First-principles data

r2SCAN+rVV10 run on hydroxylated m-HfO2(-111) with terminal and bridging OH coverages of 2.3 and 2.3 nm⁻², Cu atom (in C5H12CuSi; bonded to 2 C, and to 2 O of the surface) of the adsorbed product of the step O-H* + Cu(hfac)(vtms) → O-Cu(vtms)* + Hhfac (vtms = vinyltrimethylsilane), surface concentration Γ = 0.76 nm⁻² (remark: the product may have lower forms) finished: bonded Cu–C distance = 1.96 Å, minimum adsorbate–substrate bond length d(Cu–O) = 1.90 Å, Cu-O bond length to surface (max) = 1.96 Å, height above the topmost non-hydrogen atom of the adsorbate-free surface = 0.8 Å